DFT results

Formula	Symmetry	System	Theory	Remark	Result
TiCoSi	P4/nmm	neutral Co-on-Si antisite, 24-atom cell, from the pure elements	r2SCAN	-	formation energy 2.67 eV
LuCuO2	R-3m	(11-20) surface, 5.1 Å film	AM05	-	electron affinity 1.96 eV
Sr2PbSnO6	P21/c, no. 14	-	HSE06	-	lattice constant a 5.779 Å; lattice constant b 5.852 Å; lattice constant c 10.03 Å; density 7.152 g/cm³; mean distance to the nearest neighbour 2.161 Å; β of the conventional cell 125.1 °
NbRu3	-	slab model of the (0001) surface, ~9 Å thick, outermost Ru replaced by Pt	rev-vdW-DF2	doubtful	density of states within about 0.2 eV of the Fermi level 0.726 states/eV per atom
Ag2TaPO6	C2/m, no. 12	-	PBEsol	-	mean distance from Ta to its 2 nearest neighbours 1.857 Å
dicalcium aluminate	Fmmm, no. 69	Ga_{Al} (4-fold site), 1 in every 8 substituted	HSE06	-	computed widest gap near the Fermi level 4.911 eV; computed gap between filled and empty levels 4.911 eV
La6Co2Pd	-	slab model of the (11-20) surface, film thickness ca. 14 Å, Miller–Bravais indices {10-10} in the underlying hexagonal lattice	HSEsol	-	density of states within about 0.2 eV of the Fermi level 0.883 states/eV per atom
HfV2MoO6	R3, no. 146	-	r2SCAN	doubtful: the gap is so narrow that the bands may be crossed or inverted	computed band gap 0.09 eV